amorphous mixed oxide of indium, gallium and zinc in the atomic proportions 3:1:1, O atom (neighbours Zn at 2.02 Å (which has 4 O), In at 2.10 Å (5 O), In at 2.32 Å (6 O), In at 2.57 Å (7 O); 2.91 Å from the defect) at an O vacancy (charge +1; the missing O was bonded to 2 In and 1 Ga; nearest metals Ga at 1.9 Å, In at 2.2 Å, In at 2.6 Å, In at 3.5 Å and In at 3.7 Å) by HSE06 on r²SCAN geometries (remark: not checked against measurements; a learned potential made the glass; it may ionize in a larger cell; this form is never the stable one in HSE06) => contact hyperfine parameter for O-17 -60.3 MHz, smallest-magnitude principal value of the ¹⁷O hyperfine tensor -52.6 MHz, ¹⁷O hyperfine principal value (intermediate in magnitude) -54.1 MHz, largest-magnitude ¹⁷O A-tensor principal component -74.0 MHz
C2H6O2 in water, singlet, protonated at alcohol O ×2; ligand, in any protonation state: ethylene glycol by B3LYP-D4/C-PCM with no outer waters => O–H distance for the bond involving the most positive hydrogen atom 0.970 Å, ZPVE 222.2 kJ mol⁻¹
Ti80Si20 as a non-crystalline solid, generated by melt quenching by DFT (PBEsol) (remark: a learned potential made the glass) => mass per unit volume 4.57 g/cm³
CH2N surface species on an Al3Ti(110) slab with aluminum termination by RPBE//rev-vdW-DF2 (remark: the same calculation in rev-vdW-DF2 missed its lab check) => formation energy relative to CH4(g), NH3(g) and H2(g) 1.38 eV
gaseous Sc(NH2)3, name: triamidoscandium by ωB97X-D3(BJ) => distance from central Sc to ligand N 2.000 Å, angle N-Sc-N 120 °
beta-silicon nitride (P6_3/m, No. 176), interstitial antimony (Sb_i), most stable configuration on the diffusion path by HSE06 hybrid DFT (remark: not checked against measurements) => lowest principal value of the elastic dipole tensor for q = +1, EF = E_VBM (positive = expansive) 1.4 eV, intermediate principal component of the defect elastic dipole in charge state +1, Fermi energy at the valence-band maximum, positive for a defect that expands the host 16.7 eV, largest principal value of the elastic dipole tensor in charge state +1 with the Fermi level at the VBM (positive for lattice expansion) 16.7 eV
the reaction CH3C(CH)C(CH2)CH3* → CH3C(CH)C(CH)CH3* + H* on Ru(10-11) by RPBE//rev-vdW-DF2 (remark: not checked against measurements) => surface reaction energy ΔE, each adsorbate in its own cell -0.52 eV
amorphous InGaZnO4 with a low mass density of 4.75 g cm⁻³, O atom (bonded to 2 In and 1 Zn; 3.36 Å from the defect) at an O vacancy holding one H (charge +1; as H on metal; the missing O was bonded to 2 In and 1 Ga; nearest metals Ga at 1.7 Å, In at 2.1 Å, Zn at 3.3 Å, In at 3.4 Å and In at 3.6 Å) by r2SCAN meta-GGA (remark: such values missed their lab check; a learned potential made the glass; includes a lasting rearrangement of the glass) => ¹⁷O QCC (C_Q) -4.71 MHz, EFG tensor asymmetry 0.84
amorphous MoO3, OH coverage 4.1 nm⁻² (native MoOx model), reaction [C6H6N]* + MoO2Cl2 → Cl* + [C6H6N]MoO2Cl at a full inhibitor layer of aniline (bound by aniline + OH* → C6H6N* + H2O; 2.7 per nm²), surface cell area 1.46 nm², p = 10 Pa by transition-state theory on optB88-vdW//r²SCAN+rVV10 (remark: not checked against measurements; an unconfirmed saddle; one patch of a glass that a learned potential made; with estimated vibrations) => log10 of net reaction events per site per second at 250 °C, disregarding competing reactions -4.4, log10 of net reaction events per site per second at 400 °C, disregarding competing reactions -3.7, log10 of net reaction events per site per second at 550 °C, disregarding competing reactions -3.1
monoclinic zirconium dioxide (P2_1/c, No. 14), interstitial hydrogen diffusion, path: the lowest for long-range travel within one plane, charge -1 by HSE06 hybrid DFT (remark: not checked against measurements) => ΔP_min, lowest principal value of the transition-state elastic dipole tensor less the orientational average of the ground-state one (P > 0 for expansion) -3.0 eV, intermediate principal component of the activation elastic dipole, saddle point minus orientation-averaged ground state (positive if it expands the crystal) 0.3 eV, max. principal value of the migration dipole tensor, transition state minus orientational average of the ground state (> 0 for expansion) 7.0 eV
amorphous SiO2 with 4.1 OH per nm², reaction [C7H17NO2Si]H* + MoO2Cl2 → [C7H17NO2Si]MoO2Cl* + HCl at a full inhibitor layer of (3-aminopropyl)triethoxysilane (bound by APTES + H* → SiC7H18NO2* + C2H6O; 1.4 per nm²), less one molecule per cell,, 1.45 nm² cell by r²SCAN+rVV10 (remark: one patch of a glass that a learned potential made; the slab has a lower form) => Bader net atomic charge of the reacting N at the saddle point -1.17 e, Bader net atomic charge of the reacting H at the saddle point 0.41 e, Bader net atomic charge of the reacting Mo at the saddle point 2.53 e, Bader net atomic charge of the reacting Cl at the saddle point -0.55 e
thermal ALD of Mo on Mo(110) using CpMo(CO)2(η3-C3H5) followed by CH3OH, doses: 10 Pa for 2 s then 100 Pa for 10 s, with 5 s purges by a mean-field microkinetic model on optB88-vdW//rev-vdW-DF2 (worse than guessing on published processes) (remark: this model missed its lab check; the precursor already loosens a ligand as it lands; the model has no sink for the precursor's carbon, so any that stays limits growth; no growth of Mo, with solid C favoured; that may be false, as this functional puts deposition too far uphill) => net growth per cycle (GPC) of Mo at 100 °C 0.00 atoms/nm², net growth per cycle (GPC) of Mo at 200 °C 0.00 atoms/nm², net growth per cycle (GPC) of Mo at 300 °C 0.00 atoms/nm², net growth per cycle (GPC) of Mo at 400 °C 0.00 atoms/nm²
Si(100)-(2×1), with one Cl on each dimer atom, reaction Cl* + SiMe3(NMe2) → NMe2* + SiMe3Cl (SiMe3(NMe2) = (dimethylamino)trimethylsilane), 1.18 nm² cell by r²SCAN+rVV10 => dTS(Si–Cl) of the bond formed in the reaction 2.33 Å, dTS(N–Si) of the bond formed in the reaction 1.85 Å, Cl–Si separation at the saddle point for the bond that breaks 2.92 Å, Si–N separation at the saddle point for the bond that breaks 2.32 Å, lower bound on the imaginary frequency of the transition state 124 cm-1, ZPE correction to the transition-state energy, relative to the separated reactants 0.12 eV
amorphous mixed oxide of indium, gallium and zinc in the atomic proportions 2:1:3, O atom (bonded to 1 In and 3 Zn; 3.55 Å from the defect) at interstitial H (charge +1; as a hydroxyl; nearest metals Zn at 2.3 Å, Zn at 2.4 Å, Ga at 2.5 Å, In at 2.9 Å and In at 2.9 Å) by r2SCAN meta-GGA (remark: not checked against measurements; a learned potential made the glass; without the cell's charged background, about 0.2 eV higher per unit of positive charge; with the core hole its sign may differ) => ΔEB(O 1s, initial state) with respect to the pristine-film O average -0.12 eV, initial-state O 1s core-level shift (CLS) from the same atom's binding energy in the pristine structure -0.10 eV
monoclinic hafnia (P2_1/c, No. 14), rhodium atom occupying a hafnium lattice site (RhHf), N↑ − N↓ equivalent to 1 μB at q = 0 and 0 μB at q = -1 by DD-r²SCAN (remark: the host also self-traps holes; such barriers missed their lab check, and real ones can be far lower) => Marcus activation energy for hole capture by the defect in charge state -1 0.55 eV
Pca2₁ HfO2 with Ga on 12.5% and Ta on 12.5% of the cation sites, stress-free, Hf24Ga4Ta4O64 SQS supercell, one configuration by r²SCAN+rVV10 => cell volume divided by the number of cation sites 32.62 Å3, mean anion polar displacement (fluorite reference) 0.237 Å